{"formula": "CH3 adsorbed on Al-terminated θ-CuAl2(001) precovered with 2.2 acac per nm²", "case": "1.83 nm² cell, acac: acetylacetonate", "xc": "rev-vdW-DF2", "remark": "this method missed its lab check on clean surfaces; the surface itself rearranges; the layer rearranges into a higher form than its reference, and a lower one may exist; the layer has a lower arrangement that the search missed; the clean surface's cell may differ in width", "weakening of adsorption relative to the clean surface (positive if weaker) [eV]": 0.09}
{"formula": "one Sr atom on free-standing pristine graphene", "case": "where it lands", "xc": "r2SCAN+rVV10", "remark": "this method missed its lab check", "vertical distance from the sheet midplane [Å]": 2.48}
{"formula": "gaseous MoCl3(PMe3)", "case": "name: trichloro(trimethylphosphine)molybdenum", "xc": "binary-encounter-Bethe (BEB) theory on Hartree-Fock orbitals with an ωB97M-V threshold", "remark": "not checked against measurements; Hartree-Fock's electronic state may differ from DFT's; a ground state's spin is unsure", "rate coefficient for ionization by electron impact (Maxwell–Boltzmann distribution, k_BT_e = 2 eV) [m³/s]": 6.8e-16, "rate coefficient for ionization by electron impact (Maxwell–Boltzmann distribution, k_BT_e = 3 eV) [m³/s]": 5.1e-15, "rate coefficient for ionization by electron impact (Maxwell–Boltzmann distribution, k_BT_e = 5 eV) [m³/s]": 3.3e-14, "rate coefficient for ionization by electron impact (Maxwell–Boltzmann distribution, k_BT_e = 10 eV) [m³/s]": 1.8e-13}
{"formula": "Si", "case": "interstitial F complexed with Ga on a lattice site (F_i–Ga_Si), q = 0", "xc": "r²SCAN", "remark": "such values missed their lab check; one k-point can split like atoms by about 0.3 eV; the frozen core may make Si's shifts 10 to 20% too large", "Si 2p BE shift vs. defect-free bulk in the initial-state approximation (single atom 3.8 Å from the defect centre, higher-valued of 2 environments at this distance) [eV]": 0.01, "Si 2p initial-state CLS (binding-energy scale, perfect-crystal reference) of one atom at a distance of 4.1 Å from the defect centre [eV]": -0.11, "initial-state Si 2p core-level binding-energy shift relative to the perfect crystal, averaged over 2 atoms 4.2 Å from the defect center [eV]": -0.07, "initial-state Si 2p core-level binding-energy shift relative to the perfect crystal, averaged over 3 atoms 4.3 Å from the defect center [eV]": 0.09}
{"formula": "zinc-blende GaP", "sg": "F-43m", "case": "vacancy of P, charge -2, spin 1/2, about C2 symmetry, nucleus: P with 4 Ga at 2.36 to 2.58 Å, 4.01 Å from the atom with the most spin, mean of 2 alike", "xc": "r2SCAN on HSE06 geometries", "remark": "this charge is never the stable one", "Voronoi spin population of the atom [electrons]": 0.020}
{"formula": "bare monoclinic HfO2(-111)", "case": "surface O atom (bonded to 2 Hf, and to Ga of the adsorbate; level with the adsorbate-free surface's top heavy atom) beside intact adsorbed GaMe3, coverage 0.76 per nm²", "xc": "r2SCAN on r2SCAN+rVV10 geometries", "Bader charge on O in the ground state [e]": -1.28, "Bader charge on O in the core-hole state, including the charge of the hole [e]": -0.78}
{"formula": "HfO2/SiO2 on Si(001) (model 2)", "case": "O atom (bonded to 2 Si at 1.61 to 1.72 Å with an angle of 159°; 1.7 Å from the defect's centre; 0.1 Å into the amorphous SiO2 from the Si/SiO2 interface at the channel's upper face) at a Si dangling bond (backed by two Si and one O) (charge -1; 0.2 Å into the Si from the Si/SiO2 interface at the channel's upper face) in a stack", "xc": "HSE", "remark": "one small model of the interface", "q_IAO(O) in the ground state [e]": -0.90}
{"formula": "CH2C* dissociation to CHC* + H* on Si-terminated PtSi(011) (cell axes ordered b < a < c)", "xc": "rev-vdW-DF2", "remark": "this method missed its lab check; the surface itself rearranges", "activation energy (Ea) relative to the adsorbed reactant state [eV]": 0.81}
{"formula": "the reaction SiFI3* → SiFI2* + I* on Si-terminated TaSi2(10-12)", "xc": "r2SCAN+rVV10//rev-vdW-DF2", "remark": "not checked against measurements; the surface itself rearranges", "surface reaction energy ΔE, each adsorbate in its own cell [eV]": -1.65}
{"formula": "amorphous multicomponent oxide with In, Ga and Zn cations in a mole ratio of 3:1:2", "case": "In atom (with a share of the trapped electrons; neighbours O at 2.15, 2.16, 2.23, 2.27 and 2.30 Å; nearest metal In at 2.96 Å; 4.3 Å from the defect) at interstitial H (charge -1; as a hydroxyl; nearest metals In at 2.7 Å, In at 2.8 Å, In at 2.8 Å, Ga at 2.9 Å and Zn at 3.3 Å)", "xc": "HSE06 ΔSCF on r2SCAN geometries", "remark": "not checked against measurements; a learned potential made the glass; it may ionize in a larger cell; metals trap two of the electrons, and in HSE06 such forms are almost never as stable as charge +1; without the cell's charged background, about 0.2 eV higher per unit of positive charge", "XPS chemical shift ΔEb of the In 3d level relative to its mean in the defect-free film [eV]": -1.01}
{"formula": "clean Ir(111) surface", "case": "Ti atom (bonded to 4 Cl, and to 2 Ir of the surface) of intact adsorbed TiCl4, coverage 0.98 × 10¹⁴ cm⁻²", "xc": "RPBE ΔSCF on r2SCAN+rVV10 geometries", "remark": "not checked against measurements; less sure for a transition metal in a compound", "Ti 2p3/2 BE shift from Ti with 4 bonded Cl neighbors in TiCl4 vapor (WF of the adsorbate-free surface added) [eV]": -4.07}
{"formula": "wet-etch step in which HF in water breaks the Si-O bond of the SiO2 cluster model SiF3-OSi(OSiH3)3", "case": "3 extra explicit H2O, [etchant] = 1 M, associative pathway", "xc": "PBE0-D3(BJ)/SMD//B3LYP-D4", "remark": "this method missed its lab check; the change with temperature is unreliable", "log10 of the per-bond transition state theory rate in s⁻¹ at 80 °C in 1 M etchant": 6.3}
{"formula": "Mo", "sg": "Im-3m", "case": "atomic fluorine adsorbed on the (110) surface, surface: vicinal (5 4 -1), unreconstructed, step direction: [1-11], terrace width: 11.5 Å, coverage: 1 F per 8.1 Å of step, site: terrace center, Mo neighbors: 3 (terrace)", "xc": "GGA-PBEsol", "remark": "not checked against measurements", "relative energy ΔE with respect to the most favorable terrace site [eV]": 0.00}
{"formula": "interstitial C at the metastable form of the coincidence interface of tetragonal MoSi2(110) with O-terminated α-quartz SiO2(0001)", "case": "area per solute 1.59 nm², supercell with 9:7 surface cells, rotation angle 19°, in-plane strains in SiO2 of 4.4% and 4%", "xc": "GGA-PBEsol", "remark": "not checked against measurements; an idealized interface, with no sites tried inside the SiO2; the partner has distorted; the clean interface may be only metastable", "E_seg,min (bulk interstitial reference in MoSi2, negative = bound) [eV]": -4.15}
{"formula": "the gas-phase dissociative electron attachment e⁻ + GeMe3(NEt2) → GeMe2(NEt2)⁻ + CH3", "xc": "PBE0-D3(BJ)//ωB97X-D3(BJ)", "remark": "not checked against measurements", "0 K thermochemical threshold energy [eV]": 1.96}
{"formula": "GaN", "case": "F substitutional on N (F_N), charge +1, spin 1/2, about Cs symmetry, nucleus: Ga with 4 N at 1.94 to 1.95 Å, 3.13 Å from the atom with the most spin, mean of 2 alike", "xc": "HSE", "remark": "this charge is never the stable one", "nuclear quadrupole coupling constant (NQCC) of gallium-69 [MHz]": -3.27, "asymmetry parameter η": 0.64, "Voronoi spin population of the atom [electrons]": 0.009, "atomic s spin population ρs (PAW sphere) [electrons]": 0.003, "net p-electron spin within the atom's projector augmented-wave sphere [electrons]": 0.004, "atomic d spin population ρd (PAW sphere) [electrons]": 0.002}
{"formula": "amorphous Ga-Zn oxide (Ga:Zn = 1:5)", "case": "Zn atom (with a share of the trapped electrons; neighbours O at 1.96 and 2.07 Å; nearest metal Zn at 2.41 Å; 3.46 Å from the defect) at interstitial H (charge -1; as a hydroxyl; nearest metals Zn at 2.5 Å, Zn at 2.5 Å, Zn at 2.6 Å, Zn at 2.6 Å and Zn at 3.1 Å)", "xc": "HSE06 ΔSCF on r2SCAN geometries", "remark": "not checked against measurements; a learned potential made the glass; metals trap two of the electrons, and in HSE06 such forms are almost never as stable as charge +1; includes a lasting rearrangement of the glass; without the cell's charged background, about 0.2 eV higher per unit of positive charge", "XPS chemical shift ΔEb of the Zn 2p level relative to its mean in the defect-free film [eV]": 0.14}
{"formula": "hexagonal La2O3", "case": "C substitutional on La (C_La), charge +3, spin 1, about C1 symmetry, nucleus: O with 5 La at 2.58 to 2.81 Å and 3 O at 2.73 to 2.92 Å, 4.26 Å from the atom with the most spin", "xc": "PBEsol on HSE06 geometries", "remark": "a lower, rearranged state exists; not fully relaxed", "isotropic hyperfine parameter a for ¹⁷O [MHz]": -12.5, "anisotropic ¹⁷O hyperfine coupling constant b (A∥ = a + 2b) [MHz]": -47.2, "¹⁷O quadrupolar coupling constant CQ [MHz]": -10.8, "Voronoi spin population of the atom [electrons]": 0.665}
{"formula": "the intermediate in the aqueous oxidation of the Si-H bond of Si(SiH3)F2-H (a cluster model of silicon) by H2O2", "case": "3 further explicit waters, etchant at 1 mol/L, multistep oxidation; at this point: adduct", "xc": "ωB97M-V/SMD//B3LYP-D4", "bond order (Wiberg) of the Si–H linkage to the departing fragment": 0.86, "partial charge on the central Si from IAO population analysis [e]": 1.32, "intrinsic atomic orbital (IAO) charge of the departing hydrogen [e]": -0.21, "Si-O Wiberg bond order (new bond)": 0.48}
{"formula": "a-InGaZnO4 obtained at a quenching rate of 3 K ps⁻¹", "case": "In atom (bonded to 5 O and 1 H; to 6 O without the defect; 1.89 Å from the defect) at an O vacancy holding one H (charge +1; as H on metal; the missing O was bonded to 2 In, 1 Ga and 1 Zn; nearest metals In at 2.1 Å, Zn at 2.2 Å, Ga at 2.2 Å, In at 2.8 Å and Ga at 3.3 Å)", "xc": "HSE06 on r2SCAN geometries", "remark": "such values missed their lab check, which had only other elements; a learned potential made the glass; includes a lasting rearrangement of the glass", "¹¹⁵In quadrupolar coupling constant C_Q [MHz]": 122}
{"formula": "amorphous indium-gallium oxide (1:1 In:Ga)", "case": "O atom (bonded to 2 In and 2 Ga at 1.86 to 2.31 Å), pristine structure from quench run 2", "xc": "r2SCAN with semicore states", "remark": "such values missed their lab check; a learned potential made the glass", "electric quadrupole coupling constant C_Q of the O-17 nucleus [MHz]": 2.67}
{"formula": "Ti5Si3", "sg": "P63/mcm", "case": "jump of one matrix titanium atom into an adjacent vacant titanium site, 2.56 Å hop from the Ti 4d site to a symmetry-equivalent site, Δr = (0, 0, 0.5) in fractional coordinates", "xc": "RPBE", "remark": "not checked against measurements; not relaxed in its magnetic state", "migration barrier [eV]": 1.50}
{"formula": "LaF3 (bulk)", "sg": "P-3c1", "case": "etch reaction LaF3(s) + H(Me2amd)(g) → LaF2(Me2amd)(g) + HF(g) (Me2amd = N,N'-dimethylacetamidinate)", "xc": "RPBE//r2SCAN+rVV10", "remark": "only r2SCAN+rVV10 has a lab check's verdict", "net reaction energy per atom removed [eV]": 2.93}
{"formula": "a-SiO2 with an OH site density of 4.1 sites/nm²", "case": "reaction [C2H3O2]* + Mo(PhEt)2 → [C2H3O2]Mo(PhEt)* + PhEt (Mo(PhEt)2 = bis(ethylbenzene)molybdenum) at a full inhibitor layer of acetic acid (bound by AcOH + OH* → C2H3O2* + H2O; 3.4 per nm²), less one molecule per cell,, in-plane cell area 1.45 nm², pressure of the gas 10 Pa", "xc": "transition-state theory on HSE06-D3(BJ)//r2SCAN+rVV10", "remark": "not checked against measurements; a structure isn't fully relaxed; from a constrained structure, not a true saddle; one patch of a glass that a learned potential made; the constraint may raise the top; the products lie above the transition state; the separated products may be too high; the slab has a lower form; with estimated vibrations", "log10(r_net / s⁻¹) per site at 150 °C, competing reactions neglected": -20.4, "log10(r_net / s⁻¹) per site at 250 °C, competing reactions neglected": -16.2, "log10(r_net / s⁻¹) per site at 350 °C, competing reactions neglected": -13.4}
{"formula": "one Mo atom on free-standing monolayer 1T-ZrS2 with two S vacancies, one in each face and as close as they can be", "xc": "r2SCAN+rVV10", "remark": "this method missed its lab check; may not be converged; includes a lasting relaxation of the sheet; the empty opening is metastable", "transition-state energy for penetration relative to the free atom [eV]": -2.54, "ΔETS for passing through the sheet (ref. bulk Mo) [eV]": 3.45, "ETS for penetration vs. adatom on the pristine sheet [eV]": 1.02}
{"formula": "gas-phase reaction TaCl4(OEt) → TaCl4 + OEt", "xc": "a collision-limit estimate on ωB97M-V//PBE0-D3(BJ)", "remark": "not checked against measurements; unsure, as CCSD(T) disagrees", "maximum possible log10 k∞ at 200 °C, k∞ in s⁻¹": -22.2, "maximum possible log10 k∞ at 300 °C, k∞ in s⁻¹": -14.9, "maximum possible log10 k∞ at 400 °C, k∞ in s⁻¹": -9.8}
{"formula": "the reaction Ni(tmeda)Cl2* → Ni(tmeda)Cl* + Cl* on Al/Ni-terminated NiAl(110)", "case": "tmeda: tetramethylethylenediamine", "xc": "rev-vdW-DF2", "remark": "this method missed its lab check; further bonds break past the saddle", "activation energy (Ea) relative to the adsorbed reactant state [eV]": 0.23, "ETS − E(gas-phase reactant) [eV]": -1.39}
{"formula": "wurtzite AlN with Li on 16.7% of the cation sites and Ta on 16.7% of the cation sites", "case": "stress-free, one quasi-random Al32Li8Ta8N48 cell", "xc": "GGA-PBEsol", "remark": "the same calculation in r2SCAN+rVV10 missed its lab check; functionals disagree widely", "kt^2 [%]": 41.5}
{"formula": "wurtzite AlN", "sg": "P63mc", "case": "Fe on Al's site, charge +1, 4 unpaired electrons, no free-carrier scattering, averaged over directions", "xc": "PBEsol (partly with r2SCAN force constants) + T-matrix and Boltzmann transport", "remark": "the same calculation in r2SCAN missed its lab check on dopants that give free carriers; the defect's scattering is probably a little low; leaves out scattering by the defect's spin or reorientation; the force constants are rough; sensitive to a small gap between the defect's levels", "critical defect concentration for a 10% drop in κL at room temperature [per cm³]": 4e+18, "critical defect concentration for a 50% drop in κL at room temperature [per cm³]": 5.6e+19}
{"formula": "wet-etch step in which HBr in water breaks the Ga-As bond of the GaAs cluster model GaCl2(H2O)-AsH2", "case": "pathway with the new ligand coordinating to the metal first, 3 additional explicit waters, preformed etchant complex at 1 mol/L", "xc": "LC-ωPBE-D3(BJ)/SMD//B3LYP-D4", "remark": "this method missed its lab check; the change with temperature is unreliable; the metal has fewer neighbors than in many solids, so may react far more easily than its film; the metal may hold too few waters; ωB97M-V's barriers on metals are below measured ones", "base-10 logarithm of the per-bond Eyring rate in s⁻¹ at 80 °C and a pre-associated etchant concentration of 1 mol L⁻¹": 7.0}
{"formula": "gaseous Mo(CNMe)", "case": "name: (methyl isocyanide)molybdenum", "xc": "r2SCAN-D4//ωB97X-D3(BJ)", "remark": "not checked against measurements", "anion vertical electron detachment energy (VEDE) [eV]": 0.65}
{"formula": "CeO2", "sg": "Fm-3m", "case": "cubic fluorite phase, [111] tensile loading, zero lateral and shear stresses", "xc": "r²SCAN", "length of the most stretched Ce–O bond at 12.5% tensile strain [Å]": 2.670, "length of the most stretched Ce–O bond at 15% tensile strain [Å]": 2.741, "length of the most stretched Ce–O bond at 17.5% tensile strain [Å]": 2.814, "length of the most stretched Ce–O bond at 20% tensile strain [Å]": 2.886}